Computed values

We ran PBEsol+D3(BJ) on In2GaAl3P3As3 [Cm] and found that its directionally averaged hole effective mass (harmonic mean) is 0.209 m₀.
When Ga3InN4 [Cm] is calculated with mBJ, the directionally averaged hole effective mass (harmonic mean) is 0.655 m₀.
When rubidium germanium trichloride (RbGeCl3) [P21/m, No. 11] is calculated with DFT-PBEsol (remark: doubtful), the directionally averaged hole effective mass (harmonic mean) is 1.809 m₀.
When a 2D form of 4H-gallium monoselenide (thickness of 2 layers) is calculated with r²SCAN+D4, the directionally averaged hole effective mass (harmonic mean) is 2.012 m₀.
When γ-Ge3N4 [Fd-3m] is calculated with DFT-PBE (remark: doubtful), the directionally averaged hole effective mass (harmonic mean) is 0.777 m₀.
We ran DFT-PBE on the aluminum indium gallium oxide AlInGa2O6 [R3, No. 146] and found that its directionally averaged hole effective mass (harmonic mean) is 1.669 m₀, its G_VRH is 85.84 GPa, its modulus of elasticity (Hill average) is 222.9 GPa, its elastic stiffness constant C11 is 341.4 GPa, its elastic stiffness constant C12 is 149.0 GPa and its elastic stiffness constant C13 is 100.4 GPa.
When GeBiSbTe4 [P21/m, No. 11] is calculated with DFT (LDA), the directionally averaged hole effective mass (harmonic mean) is 0.064 m₀.
When Ga5P3NAs [Cm] is calculated with PBE+D3(BJ) (remark: doubtful: the gap is so narrow that the bands may be inverted), the directionally averaged hole effective mass (harmonic mean) is 0.092 m₀.
When Li2CdGeS4 [Pmn21] is calculated with DFT-PBEsol, the directionally averaged hole effective mass (harmonic mean) is 0.783 m₀ and the highest Gamma-point phonon wavenumber of the calculated cell is 412.4 cm⁻¹.
When the scandium indium gallium oxide Sc2InGaO6 [R3, No. 146] is calculated with r²SCAN+rVV10 (remark: doubtful), the directionally averaged hole effective mass (harmonic mean) is 2.022 m₀.
When GaAl3SbAs3 [Amm2, No. 38] is calculated with DFT (r2SCAN), the directionally averaged hole effective mass (harmonic mean) is 0.218 m₀ and the mixing enthalpy with respect to Amm2 GaAl3As4 and Amm2 GaAl3Sb4 is 46.28 meV/atom.
We ran DFT-PBE on Al3InP2Sb2 [Cm, No. 8] and found that its directionally averaged hole effective mass (harmonic mean) is 0.188 m₀, its G_VRH is 32.99 GPa, its modulus of elasticity (Hill average) is 83.26 GPa, its highest Gamma-point phonon wavenumber of the calculated cell is 411.0 cm⁻¹, its mixing enthalpy with respect to Cm In2PSb and Cm Al2PSb is 11.75 meV/atom and its Hill-averaged Poisson ratio is 0.262.
We ran DFT-PBEsol on ZrSnGe4Si2O16 [Cm, No. 8] and found that its directionally averaged hole effective mass (harmonic mean) is 1.455 m₀ and its mixing enthalpy with respect to Pm SnGe2SiO8 and Pm ZrGe2SiO8 is 4.931 meV/atom.
When Cd6Zn4S6TeSe3 [P1, No. 1] is calculated with DFT-PBEsol, the directionally averaged hole effective mass (harmonic mean) is 0.232 m₀ and the mixing enthalpy with respect to Cm Cd3Zn2S3Se2 and Cm Cd3Zn2S3Te2 is 0.353 meV/atom.
When ScSbSe2Te [R3m] is calculated with DFT (r2SCAN), the directionally averaged hole effective mass (harmonic mean) is 0.492 m₀.
We ran DFT (LDA) on ScInGaAl2N5 [Cm, No. 8] (remark: doubtful) and found that its directionally averaged hole effective mass (harmonic mean) is 1.711 m₀.